Simulation summary

* hexagonal Mg$_{3}$Ga (P6$_{3}$/mmc): r²SCAN volume-specific absorption cross-section σ$_{abs}$/V of a small sphere in H₂O (400–700 nm) 6.4 μm²/μm³, volume-specific absorption cross-section σ$_{abs}$/V of a small sphere in H₂O (700–1350 nm) 2.3 μm²/μm³
* Y4NiRh3 (Pmmm): r²SCAN volume-specific absorption cross-section σ$_{abs}$/V of a small sphere in H₂O (400–700 nm) 23 μm²/μm³, volume-specific absorption cross-section σ$_{abs}$/V of a small sphere in H₂O (700–1350 nm) 6.3 μm²/μm³
* orthorhombic La$_{3}$Zn$_{9}$Al$_{2}$ (Immm): r²SCAN volume-specific absorption cross-section σ$_{abs}$/V of a small sphere in H₂O (400–700 nm) 13 μm²/μm³, volume-specific absorption cross-section σ$_{abs}$/V of a small sphere in H₂O (700–1350 nm) 4.3 μm²/μm³
* monoclinic Cu$_{2}$Ag$_{2}$Zn$_{3}$ (C2/m): r²SCAN volume-specific absorption cross-section σ$_{abs}$/V of a small sphere in H₂O (400–700 nm) 22 μm²/μm³, volume-specific absorption cross-section σ$_{abs}$/V of a small sphere in H₂O (700–1350 nm) 1.1 μm²/μm³